Al2NP in R-3m, rhombohedral, O_i (q = 0), 28-atom supercell, referenced to the pure elements by PBE (remark: doubtful: it includes the strain energy of another functional's geometry) => ΔEf -2.21 eV
HfPtSe2Te2, two-dimensional crystal by PBE (remark: doubtful: the cells may differ in a second way, such as a distortion that only some of them made, so their differences needn't come from the stated change) => ionisation energy 4.47 eV
KNaIn2Te4 in I422 by PBEsol+D3(BJ) => electron band mass 0.26 m0
Al4Co2IrNi in Pmm2, orthorhombic, Co_Ni (q = 0), calculated in a cell of 32 atoms by PBEsol (remark: doubtful) => total spin moment ms of the cell 2.141 μB
Hf3ZrN4 in Imm2 by LDA => density of states within about 0.4 eV of the Fermi energy 0.240 states/eV per atom
CdO2Zn in P3m1, trigonal by PBEsol => lattice parameter along the a axis 3.379 Å, lattice parameter c 5.637 Å, mass density 6.249 g/cc, average nearest-neighbor distance 2.018 Å, separation of the closest pair of atoms 1.939 Å
Al3N2P in Imm2, orthorhombic by MACE-MPA-0+D3(BJ) (machine-learned potential) => average volume per atom 12.9 Å^3/atom
Ba2BiCl2O4Sb in Amm2, orthorhombic by PBEsol => relative permittivity εr (electronic contribution, averaged over directions) 4.256, directionally averaged long-wavelength refractive index 2.063